Within r²SCAN, SnGe2 in Imm2 is found to have a volume of 26.7 Å³/atom.
BaPbScTaO6 in R3m was studied in r²SCAN, where its energy of formation equals -3.05 eV/atom.
Mg8Bi7 in P-3m1 was studied in r²SCAN+rVV10, where its calculated band gap equals 0.00 eV.
The (0001) surface of SiH in P-3m1 was studied in r²SCAN+rVV10, where its semilocal electron affinity equals 3.08 eV and its semilocal ionisation energy equals 5.30 eV.
Within RPBE, a (101)-oriented surface of RuBi2 in Pnnm (slab: large) is found to have an adsorption energy of H by RPBE of -0.22 eV, an adsorption energy of S by RPBE of -0.48 eV and an adsorption energy of H less that of S by RPBE of 0.26 eV.
FeTiN2 in Pnma was studied in r²SCAN, where its volume equals 10.9 Å³/atom.
Within r²SCAN, a (110)-oriented surface of Y2MgCu2 in P4/mbm is found to have a work function of 3.46 eV.
Within r²SCAN+rVV10, Rb5Gd2Sc3O10 in Cmcm is found to have an energy of formation of -2.95 eV/atom.
Within HSE, Y4N2Te3 in Pnna is found to have a calculated least direct gap of 2.33 eV and a calculated band gap with spin-orbit coupling of 2.13 eV.
Within HSE, Cu3VTe4 in P3m1 is found to have a calculated band gap of 0.00 eV.
Within a fit to the RPA's screening (on r²SCAN's bands), Si2BC2P in Cmc21 is found to have an inverse range of the screening of 1.43 Å⁻¹.
A (132)-oriented surface of Li2Ca6Mg3ZrS12 in C2/m was studied in r²SCAN, where its ionization energy equals 5.36 eV.